Calculated properties

hybrid DFT (HSE06) predicts that an As dangling bond (backed by one As, one Ga and one In) with added F near the interface of Al2O3 on As-terminated In0.5Ga0.5As(001) (0.9 Å deep in In$_{0.5}$Ga$_{0.5}$As, interface 1, top As-terminated In$_{0.5}$Ga$_{0.5}$As(001)/Al$_{2}$O$_{3}$ interface) (remark: one site in one model; the carrier is trapped on other atoms nearby; the site was built around H, so may be tight; a lower structure may be missing; the passivant doesn't stay bonded at the defect; the defect moves or rebonds away from this site; not checked against measurements) has a binding energy (positive if bound) relative to interstitial F 8.6 Å into the In0.5Ga0.5As (Fermi level at the VBM of In0.5Ga0.5As) of 2.22 eV. r2SCAN on r2SCAN+rVV10 geometries gives an N atom (bonded to H and 2 C) of intact adsorbed pyrrole on SiO$_{2}$ (amorphous, dried, strained and exposed Si, free OH: 1.4/nm²) (at a coverage of 0.69/nm²) (remark: one small patch, and a learned potential made the glass; the surface is metastable, as it has a lower form) a N Bader charge (ground state) of -1.30 e, a Bader atomic charge q(N) in the core-hole final state, hole charge counted of -1.22 e and a Bader electrons gained by the adsorbate upon core-hole creation (overestimates the charge transfer) of 0.14. LAK ΔSCF on r2SCAN geometries gives an O atom (bonded to 4 Hf at 2.18 to 2.65 Å; 2.1 Å from the defect's centre; 3.8 Å into the monoclinic HfO2(010) from the electrode's outer plane) at interstitial H (1.7 Å into the monoclinic HfO2(010) from the electrode's outer plane) in a stack of monoclinic HfO$_{2}$(010) slab contacted on both sides by TiN(001) (remark: atoms' shifts narrowly missed their lab check; one small model of the interface; the stack has a lower, rebuilt form; includes a wider rearrangement of the stack; atoms move off their sites) an O 1s CLS vs. the same atom with the defect absent of -0.96 eV. PBEsol on HSE06 geometries gives the aluminum vacancy adjacent to germanium at the aluminum position ($\mathrm{V_{Al}}$–$\mathrm{Ge_{Al}}$) in alpha-Al$_{2}$O$_{3}$ (charge 0, spin 1, about C1 symmetry, nucleus: Al with 6 O at 1.79 to 2.04 Å, 1.94 Å from the atom with the most spin, mean of 2 alike) (remark: the ground state is unsure) a ²⁷Al nuclear quadrupole coupling constant (NQCC) of -2.11 MHz and a spin-up minus spin-down electron count in the atom's Voronoi cell of -0.004 electrons. PBEsol ΔSCF on HSE06 geometries predicts that an O atom (bonded to 2 Si at 1.62 to 1.63 Å with an angle of 145°; 3.5 Å from the defect's centre; 3.8 Å into the amorphous SiO2 from the interface at the Si face (0001) of 4H-SiC) at a Si dangling bond (backed by three O) (charge -1; 4.7 Å into the amorphous SiO2 from the interface at the Si face (0001) of 4H-SiC) in a stack of SiO2 on the polar faces of 4H-SiC (remark: atoms' shifts narrowly missed their lab check; one small model of the interface) has a ΔBE(O 1s) vs. the interior mean of defect-free amorphous SiO$_{2}$ of -1.08 eV, an O 1s binding energy shift due to initial-state effects, relative to the line averaged over the interior of the amorphous SiO$_{2}$ before the defect is introduced of -0.93 eV and a core-hole screening part of the oxygen 1s XPS peak shift from the mean position inside the defect-free amorphous SiO$_{2}$ layer of -0.15 eV. r2SCAN+rVV10 predicts that the reaction NH2* + butanal → N=C4H8* + H2O on AlN(0001) with 3/4 ML NH$_{2}$ and 1/4 ML NH$_{3}$ on the top-layer Al atoms (supercell area of 1.00 nm²) (remark: other bonds change too; the polar slab has an unscreened field) has an interatomic distance across the newly formed C–N bond in the relaxed product of 1.26 Å and an interatomic distance across the newly formed H–N bond in the relaxed product of 1.01 Å. r2SCAN+rVV10 gives an m-HfO$_{2}$ (111) slab in vacuum (P21/c, 5 cation layers) (1 O removed per 49 Å² of each surface, with 2 Cl added in place of each) (remark: not checked against measurements) an average Bader charge per cation in cation layer 1 from each surface, both sides averaged of 2.62 e, an average Bader charge per cation in cation layer 2 from each surface, both sides averaged of 2.65 e and an average Bader charge per cation in cation layer 3 from each surface, both sides averaged of 2.65 e. r2SCAN+rVV10//rev-vdW-DF2 predicts that CH$_{3}$O-covered Hf/N-terminated HfN(100) (A = 1.03 nm²) (remark: not checked against measurements; the surface itself rearranges; lies above a mixture of thinner and denser layers in rev-vdW-DF2; the program warned about an electronic state) has a coverage-dependent average formation energy per adsorbate, θ = 10.7 nm⁻², relative to CH$_{4}$, H$_{2}$O and H$_{2}$ in the gas phase of -0.59 eV. r2SCAN+rVV10 predicts that a 3-atom Pt nanocluster on Ru(0001) with O occupying 25% of the hcp hollows in a (2×2) superstructure (most favorable lying-down configuration) (remark: the program warned about an electronic state; the slab's magnetism may be an artefact) has a r$_{min}$(Pt-Pt) within the cluster of 2.56 Å, a shortest adsorbate–Ru(surface) distance of 2.54 Å, a cluster net charge from Bader analysis of -0.62 e, a cluster net spin magnetic moment from Hirshfeld analysis of 0.0 μB and an energy to detach the cluster from the support with its shape held frozen (positive if bound) of 9.92 eV. RPBE//rev-vdW-DF2 predicts that Zn(dmap) adsorbed on Ni(111) (dmap: 1-dimethylamino-2-propoxide) (remark: the same calculation in rev-vdW-DF2 missed its lab check) has an E$_{form}$ (ref. Zn(s), CH$_{4}$(g), H$_{2}$O(g), NH$_{3}$(g), H$_{2}$(g)) of 5.41 eV. ωB97M-V/SMD//B3LYP-D4 gives the first intermediate in the aqueous cleavage of the Ta-O bond of TaO(OH)2-OTaO(OH)2 (a cluster model of Ta2O5) by HO2⁻ (keeping its O-O bond) (3 further explicit waters, etchant at 1 mol/L, a path on which the metal first binds the new group; at this point: with the bond whole and a new group other than water on the metal) a Ta–O(leaving group) Wiberg bond index of 0.44, an IAO-derived charge of the tantalum center of 1.90 e and an IAO atomic charge on the departing O atom of -0.82 e. DFT (r2SCAN) predicts that nitrogen at the oxygen position adjacent to carbon at the oxygen position ($\mathrm{N_{O}}$–$\mathrm{C_{O}}$) in bixbyite In$_{2}$O$_{3}$ (in the q = +3 charge state) has a Bader atomic charge at a single In site (distance to defect centre: 1.2 Å) of 1.14 e, a Bader atomic charge at a single O site (distance to defect centre: 2.0 Å) of -1.26 e, a Bader atomic charge at a single O site (distance to defect centre: 2.1 Å) of -1.29 e, a Bader atomic charge at a single In site (distance to defect centre: 2.7 Å) of 1.91 e, a Bader atomic charge at a single O site (distance to defect centre: 2.8 Å) of -1.26 e and a Bader atomic charge at a single O site (distance to defect centre: 3.1 Å) of -1.28 e.